Computed values

Formula & Space group & System & Functional & Second-order elastic constant C$_{33}$ [GPa] & Second-order elastic constant C$_{44}$ [GPa] & Poisson's ratio ν$_H$ in the Hill approximation & v$_L$ (polycrystal) [km/s] & Speed of sound (shear waves, polycrystal) [km/s] & Debye temperature derived from elastic moduli [K] \\
\hline
AlYZn$_2$ & P6$_3$/mmc & with the lattice vectors of YPd$_2$Al & PBEsol & 107.8 & 61.00 & 0.256 & 5.099 & 2.921 & 366.8 \\